Simulation summary

Task: estimate the HSE06 hybrid DFT result for GaZrSc2 (Pmmm) (remark: doubtful: it includes the strain energy of another functional's geometry).
Answer: formation energy per atom -0.21 eV per atom

Task: estimate the DFT (PBEsol) result for TlSbF6 (C2/m) (-0.5% biaxial strain in the (001) plane).
Answer: maximum first-shell bond length around antimony 1.911 Å

Q: What does PBEsol on HSE06 bands+SOC give for BaSbH (R3m)?
A: The orientation-averaged electron mobility at room temperature is 57.79 cm² V⁻¹ s⁻¹, the basal-plane electron mobility at room temperature is 52.46 cm² V⁻¹ s⁻¹, the electron mobility μe in the c direction at room temperature is 68.45 cm² V⁻¹ s⁻¹, the isotropically averaged hole mobility (T = 300 K) is 179.6 cm² V⁻¹ s⁻¹, the hole mobility within the (001) plane at room temperature is 197.7 cm² V⁻¹ s⁻¹ and the μh,c (300 K) is 143.3 cm² V⁻¹ s⁻¹.

Task: estimate the DFT-LDA result for PdBaGe3 (I4mm).
Answer: electronic density of states near the Fermi level (within about 0.2 eV) 0.373 states/eV per atom